Calculations on the surface step CCHCHCHCCHCH<sub>2</sub>CO* + O* → CCHCHCHCCCH<sub>2</sub>CO* + OH* on the (211) face of rhodium with RPBE//rev-vdW-DF2 (remark: not checked against measurements) yield a surface reaction energy ΔE, each adsorbate in its own cell of -0.15 eV.
With DFT-HSE06, we obtain for a Cl<sub>i</sub> center in 2H-MoS<sub>2</sub> in P6<sub>3</sub>/mmc, no. 194 (remark: a lower state may be missing; this method missed its lab check) a highest stable charge state of 1 e and a lowest stable charge state q of -1 e.
Calculations on a free-standing (011) film of 8 cation layers cut from polar orthorhombic (Pca21) ZrO2 (polar axis c, with 1 × (3 O replaced by 2 N) on each face per 38 Å² cell) with r2SCAN+rVV10 (remark: not checked against measurements; it may have no barrier to the lower form; only metastable; the k-mesh can miss a band edge) yield an ionization energy at the positive polar face of 4.63 eV, an E<sub>vac</sub> − E<sub>VBM</sub> at the negative polar surface of 5.57 eV, an E<sub>ea</sub> (positively polarised face) of 2.21 eV, an EA (negative polar face) of 3.15 eV and a calculated electronic band gap (counting any surface states) of 2.42 eV.
With r2SCAN-D4/SMD//B3LYP-D4 with 12 explicit outer waters, we obtain for the conversion of aqueous [Mn(H<sub>2</sub>O)<sub>6</sub>]²⁺ to [Mn(NO<sub>3</sub>)(H<sub>2</sub>O)<sub>5</sub>]⁺ by uptake of NO<sub>3</sub>⁻ and loss of H<sub>2</sub>O (ligand, in any protonation state: nitrate) (remark: the same calculation in ωB97M-V/SMD missed its lab check; the method's mean absolute error on like measurements is 1.9 log units) a log10 of the stability constant at 25 °C of 0.3.